crystal & symmetry & functional & calculated band gap [eV] \\
\hline
monoclinic Ac2ScAlO6 & #12 & r²SCAN & 4.69 \\
HfF4 & I4/mmm & HSE06 & 7.36 \\
rhombohedral SrCd3O4 & #167 & HSE06 & 1.13 \\
trigonal AlGeO3 & #162 & r2SCAN0 & 6.47 \\
orthorhombic LaTiN2 & #59 & r²SCAN & 0.00 \\
rhombohedral SnGeSe3 & #146 & HSE06+D3 & 0.34 \\
β-tricadmium tellurate & - & DD-RSH-CAM with spin-orbit coupling & 3.80 \\
Mn2Ru4N & P-3m1 & r²SCAN & 0.00 \\